Computed values

r2SCAN+rVV10 predicts that the etch step (*O)SiF3 + HF(g) + NH3(g) → *OH + NH3(g) + SiF4(g) (HF breaking the last Si-O back bond, with NH3 as the proton's relay; once the site has reacted with 2 HF) on amorphous SiO2 with 4.1 OH per nm² (at a site where one Si atom starts bonded to F at 1.57, F at 1.57, F at 1.57, O at 1.59 Å, 1.45 nm² cell) (remark: a structure isn't fully relaxed; one patch of a glass that a learned potential made; one site of one small amorphous model; the surface is metastable, as it has a lower form) has a ΔE_ZPE for the reaction, from isolated reactants to isolated products of 0.06 eV.
r2SCAN+rVV10 predicts that the etch step (*Si)Si(OH)3 + H2O(g) + H2O(g) → *SiH + H2O(g) + Si(OH)4(g) (H2O breaking the last Si-Si back bond, with a second H2O as the proton's relay; once the site has reacted with 2 H2O) on H-terminated Si(110) (one H per surface Si atom) (in-plane cell area of 1.25 nm²) (remark: may include the relief of strain in an etched pit) has a ZPE(separated products) − ZPE(separated reactants) of -0.01 eV.
r2SCAN+rVV10 predicts that the etch step (*N)(*O)2Si(NH2) + HCl(g) → (*N)(*O)2SiCl + NH3(g) (HCl replacing NH2) on amorphous Si₂N₂O with NH₂, OH and NH surface densities of 1.7, 3.4 and 3.4 nm⁻², respectively (Si site with initial bond lengths Si-O 1.63, 1.64 Å and Si-N 1.71, 1.72 Å, breaking the 1.71 Å bond, 1.18 nm² cell) (remark: its edge-sharing tetrahedra may be unusually reactive; one patch of a glass that a learned potential made; one site of one small amorphous model; the surface is metastable, as it has a lower form) has a ZPE(separated products) − ZPE(separated reactants) of 0.07 eV.
r2SCAN+rVV10 gives the etch step (*Ge)2GeF2 + Br(g) → (*Ge)GeBrF2 + *Ge• (Br• breaking the Ge-Ge back bond; once the site has reacted with 1 F2) on Ge(111) with one F on each top Ge atom (cell area 1.25 nm²) (remark: an adsorbed atom starts beneath the surface; its electronic state is in doubt; without the halogen atom's spin-orbit coupling) a ZPVE correction to ΔE_rxn (product relative to separated reactants) of 0.01 eV.